When cubic intermetallic TaCo2Al (Fm-3m, cubic) is calculated with PBEsol+DMFT, the largest paramagnetic-state d-shell local moment at long times is 0.491 Bohr magnetons and the highest instantaneous on-site magnetic moment of the d electrons is 1.457 Bohr magnetons.
When rhombohedral ClCsF6 (11-20) (R-3m, rhombohedral) (11.4 Å film) is calculated with PBEsol, the electron affinity χ is 4.75 eV.
We ran OFR2 on an Al_Ga center in hexagonal hafnium gallium antimonide Hf5GaSb3 (P63/mcm, hexagonal) (1 in 4) (remark: doubtful: it includes the strain energy of another functional's geometry) and found that its energy of substitution is 0.66 eV.
We ran PET-OMat-S (machine-learned potential) on a La_Er center in double perovskite Cl6Cs2ErNa (1 in 4) and found that its energy of substitution is -0.06 eV.
We ran HSE06 on the (11-20) surface of BaPd2Ga (R-3m) (13.1 Å film) and found that its calculated band-gap energy is 0.00 eV.
When tetragonal intermetallic Y2PdAg (110) (P4/mmm, tetragonal) (14.9 Å film) is calculated with PBEsol, the surface energy γ is 1.07 J m-2.
When the (111) surface of RuIr3 (Pm-3m) (11.0 Å film) is calculated with PBEsol, the WF is 5.48 eV.
When monoclinic iron(II) fluoride (110) (C2/m, monoclinic) (3.7 Å film) is calculated with WC (remark: not the ground state), the largest atomic spin magnetic moment is 3.853 Bohr magnetons.
We ran optPBE-vdW on a neutral Zn_Mg center (next to 1 Ir, 3 Mg and 12 Zn) in trigonal intermetallic Mg3IrZn8 (P3m1, trigonal) (36-atom cell) and found that its mean density of states in a window of roughly ±0.4 eV centred on E_F is 0.274 states/eV per atom.
We ran r2SCAN on rhombohedral Ag3FSe3Te (R3m, rhombohedral) and found that its average electron effective mass is 0.37 m_0.
When a S_O center (next to 2 Ta) in tetragonal barium iron tantalate (P4/mmm, tetragonal) (1 in 24) is calculated with r2SCAN (remark: not the ground state; doubtful), the net spin magnetization integrated over the cell is 18.89 Bohr magnetons.
When tetragonal intermetallic Ir2PtNiAl4 (P4mm, tetragonal) is calculated with r2SCAN+rVV10, the mean density of states in a window of roughly ±0.2 eV centred on E_F is 0.242 states/eV per atom.